Simulation summary

* zinc-blende AlAs (F-43m), point defect P_i, charge state -1, free-carrier scattering neglected, defect concentration 1 × 10²⁰ cm⁻³: PBEsol (partly with r2SCAN force constants) + T-matrix and Boltzmann transport (remark: the same calculation in r2SCAN missed its lab check on dopants that give free carriers; the defect's scattering is probably a little low; from a small supercell, whose images affect the defect strongly) average phonon-defect scattering rate at 0.5 THz 0.11 ns⁻¹, average phonon-defect scattering rate at 1 THz 2.8 ns⁻¹, average phonon-defect scattering rate at 1.5 THz 38 ns⁻¹, average phonon-defect scattering rate at 2 THz 120 ns⁻¹, average phonon-defect scattering rate at 3 THz 85 ns⁻¹, average phonon-defect scattering rate at 4 THz 74 ns⁻¹
* beta-Si3N4, point defect C_N, 2c site of nitrogen (threefold axis), +1 charge state, off-site relaxed C, no scattering by free carriers, 1·10²⁰ defects per cm³: PBEsol (partly with r2SCAN force constants) + T-matrix and Boltzmann transport (remark: the same calculation in r2SCAN missed its lab check on dopants that give free carriers; the defect's scattering is probably a little low; this method makes the pure crystal's conductivity far too high) average phonon-defect scattering rate at 2 THz 0.44 ns⁻¹, average phonon-defect scattering rate at 3 THz 3.5 ns⁻¹, average phonon-defect scattering rate at 4 THz 5.3 ns⁻¹, average phonon-defect scattering rate at 6 THz 45 ns⁻¹, average phonon-defect scattering rate at 8 THz 93 ns⁻¹, average phonon-defect scattering rate at 12 THz 100 ns⁻¹
* c-In2O3, point defect Gd_In, indium site of C2 point symmetry, uncharged, [defect] = 1 × 10²⁶ m⁻³: PBEsol (partly with r2SCAN force constants) + T-matrix and Boltzmann transport (remark: the same calculation in r2SCAN missed its lab check) average phonon-defect scattering rate at 0.5 THz 0.0073 ns⁻¹, average phonon-defect scattering rate at 1 THz 0.14 ns⁻¹, average phonon-defect scattering rate at 1.5 THz 0.96 ns⁻¹, average phonon-defect scattering rate at 2 THz 5.8 ns⁻¹, average phonon-defect scattering rate at 3 THz 29 ns⁻¹, average phonon-defect scattering rate at 4 THz 24 ns⁻¹
* zinc-blende Ge0.5Si0.5 (F-43m), point defect Mg_Si, ordered configuration, charge state 0, spin S = 2/2, n_def = 1 × 10²⁰ cm⁻³: HSE06 (partly with r2SCAN force constants) + T-matrix and Boltzmann transport (remark: the same calculation in r2SCAN missed its lab check; leaves out scattering by the defect's spin or reorientation; the change in the bonds probably reaches beyond the atoms calculated; rough, as its electronic state depends on the k-points; the real, disordered material conducts heat much less well) average phonon-defect scattering rate at 0.5 THz 0.046 ns⁻¹, average phonon-defect scattering rate at 1 THz 0.85 ns⁻¹, average phonon-defect scattering rate at 1.5 THz 6.7 ns⁻¹, average phonon-defect scattering rate at 2 THz 160 ns⁻¹, average phonon-defect scattering rate at 3 THz 100 ns⁻¹, average phonon-defect scattering rate at 4 THz 83 ns⁻¹
* monoclinic HfO2 (P2_1/c), point defect Ni_Hf, defect conc. 1E20/cm3, q = -2, 2 unpaired e⁻, excl. free-carrier scattering: PBEsol (partly with r2SCAN force constants) + T-matrix and Boltzmann transport (remark: the same calculation in r2SCAN missed its lab check on dopants that give free carriers; the defect's scattering is probably a little low; leaves out scattering by the defect's spin or reorientation; the host's anharmonic force constants fit less well than usual) average phonon-defect scattering rate at 1.5 THz 7.4 ns⁻¹, average phonon-defect scattering rate at 2 THz 28 ns⁻¹, average phonon-defect scattering rate at 3 THz 69 ns⁻¹, average phonon-defect scattering rate at 4 THz 71 ns⁻¹, average phonon-defect scattering rate at 6 THz 66 ns⁻¹, average phonon-defect scattering rate at 8 THz 75 ns⁻¹
* zinc-blende AlSb, point defect Na_Al, charge state -2, free-carrier scattering neglected, defect concentration 1 × 10²⁰ cm⁻³: r2SCAN + T-matrix and Boltzmann transport (remark: this method missed its lab check on dopants that give free carriers; the defect's scattering is probably a little low) average phonon-defect scattering rate at 0.5 THz 0.32 ns⁻¹, average phonon-defect scattering rate at 1 THz 38 ns⁻¹, average phonon-defect scattering rate at 1.5 THz 80 ns⁻¹, average phonon-defect scattering rate at 2 THz 90 ns⁻¹, average phonon-defect scattering rate at 3 THz 68 ns⁻¹
* 4H-SiC, point defect Ta_i, 4H polytype, +3 charge state, defect concentration 1×10²⁰ cm⁻³, free-carrier scattering neglected: HSE06 (partly with r2SCAN force constants) + T-matrix and Boltzmann transport (remark: the same calculation in r2SCAN missed its lab check on dopants that give free carriers; the defect's scattering is probably a little low; from a small supercell, whose images affect the defect strongly) average phonon-defect scattering rate at 2 THz 5.4 ns⁻¹, average phonon-defect scattering rate at 3 THz 99 ns⁻¹, average phonon-defect scattering rate at 4 THz 390 ns⁻¹, average phonon-defect scattering rate at 6 THz 180 ns⁻¹, average phonon-defect scattering rate at 8 THz 190 ns⁻¹, average phonon-defect scattering rate at 12 THz 210 ns⁻¹
* ZnInGaO4 (R3m), point defect Co_In, ordered configuration, +1 charge state, spin moment 1 μB, carrier scattering excluded, defect density 1e20 cm⁻³: HSE06 (partly with r2SCAN force constants) + T-matrix and Boltzmann transport (remark: the same calculation in r2SCAN missed its lab check on dopants that give free carriers; the defect's scattering is probably a little low; leaves out scattering by the defect's spin or reorientation; the change in the bonds probably reaches beyond the atoms calculated; the real, disordered material conducts heat much less well) average phonon-defect scattering rate at 0.5 THz 0.016 ns⁻¹, average phonon-defect scattering rate at 1 THz 0.26 ns⁻¹, average phonon-defect scattering rate at 1.5 THz 1.4 ns⁻¹, average phonon-defect scattering rate at 2 THz 3.7 ns⁻¹, average phonon-defect scattering rate at 3 THz 48 ns⁻¹, average phonon-defect scattering rate at 4 THz 73 ns⁻¹
* ZnTe (F-43m), Sb on Te's site, charge -1, no free-carrier scattering, 1e20 defects/cm³: HSE06 (partly with r2SCAN force constants) + T-matrix and Boltzmann transport (remark: the same calculation in r2SCAN missed its lab check on dopants that give free carriers; the defect's scattering is probably a little low; the change in the bonds probably reaches beyond the atoms calculated) average phonon-defect scattering rate at 0.5 THz 0.0048 ns⁻¹, average phonon-defect scattering rate at 1 THz 0.26 ns⁻¹, average phonon-defect scattering rate at 1.5 THz 9.2 ns⁻¹, average phonon-defect scattering rate at 2 THz 7.3 ns⁻¹